orthorhombic ScMn6Fe6 [Immm] by r2SCAN → ρλ along the worst axis 43.3 ×10⁻¹⁶ Ω m²